First-principles data

With r²SCAN ΔSCF on r²SCAN+rVV10 geometries, we obtain for a Si atom (bonded to 4 Cl, and to O of the surface) of intact adsorbed SiCl4 on amorphous Al<sub>2</sub>O<sub>3</sub> with 7.2 OH groups/nm² (adsorbed at an areal density of 0.90/nm²) (remark: its lab check passed, but had no case like this; one small patch, and a learned potential made the glass; the surface is metastable, as it has a lower form; a bond of the surface opens) a Si 2p3/2 core-level binding energy (CLBE, from the surface's pre-adsorption vacuum level, aligned to one measured peak) of 108.66 eV.